Computed values

[r2SCAN on r2SCAN+rVV10 geometries] monoclinic HfO2(001) after amination, with bridge-bonded NH2 at 3.8 nm⁻² and bridge-bonded OH at 3.8 nm⁻², C atom (bonded to H and 2 C) of intact adsorbed acetylacetone (enol), coverage 0.95 per nm² (remark: the surface is metastable, as it has a lower form; at best metastable, as a reacted form is lower): Bader charge of C (ground state) = 0.12 e, Bader charge of C (with the core hole, counting its charge) = -1.26 e, adsorbate's gain of Bader electrons with the core hole (which overstates the charge transfer) = 0.11
[DFT (r2SCAN)] 4H-carborundum, oxygen–beryllium defect pair (O_C–Be_Si), 4H polytype, charge 0, on the C site with 4 Si at 1.88 to 1.90 Å and the Si site with 4 C at 1.88 to 1.89 Å: Bader charge of C (one atom 2.3 Å from the defect's centre) = -2.78 e, Bader charge of C (mean over 2 atoms 2.4 Å from the defect's centre) = -2.78 e, Bader charge of Si (mean over 3 atoms 2.5 Å from the defect's centre) = 2.79 e, Bader charge of C (one atom 3.2 Å from the defect's centre) = -2.72 e, Bader charge of C (mean over 2 atoms 3.7 Å from the defect's centre) = -2.74 e, Bader charge of Si (mean over 3 atoms 3.8 Å from the defect's centre) = 2.73 e